We ran HSE06, with r2SCAN's spin-orbit correction on Sc3InO6 (Pcca) (wavelength: 193, thickness: 1200, diameter: 40, bias: 3, gap: HSE06, bands: semilocal) and found that its calculated photodiode band gap is 5.00 eV.
We ran HSE06, with r2SCAN's spin-orbit correction on MgSnSbAs (I212121) (wavelength: 850, thickness: 1000, diameter: 20, bias: 1, gap: HSE06, bands: hse06, electron mobility: 4241, hole mobility: 324) (remark: with an input set by hand) and found that its calculated photodiode band gap is 0.75 eV.
We ran HSE06, with r2SCAN's spin-orbit correction on BaZn$_4$Se$_5$ (#115) (wavelength: 355, thickness: 2000, diameter: 80, bias: 5, gap: HSE06, bands: semilocal) and found that its calculated photodiode band gap is 2.07 eV.
We ran HSE06, without spin-orbit coupling on TiSi$_{31}$C$_{32}$ (#215) (wavelength: 355, thickness: 2000, diameter: 80, bias: 5, gap: HSE06, bands: semilocal) and found that its calculated photodiode band gap is 2.33 eV.
When KTmO$_2$ (#166) (wavelength: 213, thickness: 1200, diameter: 40, bias: 3, gap: HSE06, bands: semilocal) is calculated with HSE06, without spin-orbit coupling (remark: 4f levels left out), the calculated photodiode band gap is 5.66 eV.
We ran HSE06, with r2SCAN's spin-orbit correction on KZnInAs2 (Pnma) (wavelength: 850, thickness: 1500, diameter: 30, bias: 3, gap: HSE06, bands: hse06) and found that its calculated photodiode band gap is 0.85 eV.
When CaAs2O6 (P-31m) (wavelength: 193, thickness: 2000, diameter: 80, bias: 5, gap: HSE06, bands: semilocal) is calculated with HSE06, with r2SCAN's spin-orbit correction, the calculated photodiode band gap is 5.71 eV.
We ran HSE06, with r2SCAN's spin-orbit correction on Ga$_2$GeSe (#122) (wavelength: 940, thickness: 800, diameter: 10, bias: 2.8, gap: HSE06, bands: hse06) and found that its calculated photodiode band gap is 1.19 eV.
We ran HSE06, with r2SCAN's spin-orbit correction on perovskite strontium hafnium sulfide (wavelength: 546, thickness: 2000, diameter: 80, bias: 5, gap: HSE06, bands: semilocal) and found that its calculated photodiode band gap is 2.21 eV.
We ran HSE06, with r2SCAN's spin-orbit correction on RhSbSe (#61) (wavelength: 980, thickness: 1000, diameter: 20, bias: 1, gap: HSE06, bands: hse06) and found that its calculated photodiode band gap is 1.07 eV.
We ran HSE06, with r2SCAN's spin-orbit correction on lanthanum stannate pyrochlore (wavelength: 193, thickness: 2000, diameter: 50, bias: 3, gap: HSE06, bands: semilocal) and found that its calculated photodiode band gap is 4.47 eV.
When HfTaN$_3$ (#148) (wavelength: 355, thickness: 2000, diameter: 80, bias: 5, gap: HSE06, bands: semilocal) is calculated with HSE06, with r2SCAN's spin-orbit correction, the calculated photodiode band gap is 2.82 eV.
When KTmMo2O8 (Pbcn) is calculated with HSE06, without spin-orbit coupling (remark: 4f levels left out), the calculated photodiode band gap is 5.14 eV.
When zirconium(IV) molybdate (#163) (wavelength: 213, thickness: 1000, diameter: 30, bias: 2, gap: HSE06, bands: semilocal) is calculated with HSE06, with r2SCAN's spin-orbit correction, the calculated photodiode band gap is 4.46 eV.
We ran HSE06, with r2SCAN's spin-orbit correction on Bi$_2$HfO$_4$F$_2$ (#139) (wavelength: 248, thickness: 2000, diameter: 80, bias: 5, gap: HSE06, bands: semilocal) and found that its calculated photodiode band gap is 3.76 eV.
We ran HSE06, with r2SCAN's spin-orbit correction on iridium diphosphide (#61) (wavelength: 630, thickness: 600, diameter: 10, bias: 0.5, gap: HSE06, bands: semilocal) and found that its calculated photodiode band gap is 1.52 eV.
When spinel cadmium gallium oxide (#227) (wavelength: 266, thickness: 1200, diameter: 40, bias: 3, gap: HSE06, bands: semilocal) is calculated with HSE06, with r2SCAN's spin-orbit correction, the calculated photodiode band gap is 3.40 eV.
We ran HSE06, with r2SCAN's spin-orbit correction on Th3SnO8 (Pca21) (wavelength: 248, thickness: 2000, diameter: 80, bias: 5, gap: HSE06, bands: semilocal) and found that its calculated photodiode band gap is 4.05 eV.
We ran HSE06, with r2SCAN's spin-orbit correction on PbTh3O8 (P4/nbm) (wavelength: 248, thickness: 2000, diameter: 80, bias: 5, gap: HSE06, bands: semilocal) and found that its calculated photodiode band gap is 3.62 eV.
When Sr$_2$Ca$_4$SnGeS$_8$ (#8) (wavelength: 580, thickness: 500, diameter: 5, bias: 0, gap: HSE06, bands: semilocal) is calculated with HSE06, with r2SCAN's spin-orbit correction, the calculated photodiode band gap is 1.46 eV.
We ran HSE06, with r2SCAN's spin-orbit correction and a shift set by hand on Y$_2$GaSbO$_7$ (#74) (wavelength: 248, thickness: 2000, diameter: 50, bias: 3, gap: HSE06, bands: semilocal, shift: -0.8) (remark: with an input set by hand) and found that its calculated photodiode band gap is 3.55 eV.
We ran HSE06, with r2SCAN's spin-orbit correction and a shift set by hand on Ruddlesden-Popper dibarium stannate (wavelength: 248, thickness: 2000, diameter: 50, bias: 3, gap: HSE06, bands: semilocal, shift: 0.19) (remark: with an input set by hand) and found that its calculated photodiode band gap is 4.64 eV.
We ran HSE06, with r2SCAN's spin-orbit correction on magnesium silicon arsenide (#112) (wavelength: 850, thickness: 600, diameter: 5, bias: 1.2, gap: HSE06, bands: hse06) and found that its calculated photodiode band gap is 0.99 eV.
We ran HSE06, with r2SCAN's spin-orbit correction on cadmium pyroborate (#2) (wavelength: 248, thickness: 2000, diameter: 80, bias: 5, gap: HSE06, bands: semilocal) and found that its calculated photodiode band gap is 4.32 eV.